Calculated properties

MoReS6Se2W2, 2D form by BLYP (remark: doubtful: it includes the strain energy of another functional's geometry) -> mixing enthalpy ΔH_mix with respect to WMoS3Se and WReS3Se in the same 2D structure 1.996 meV/atom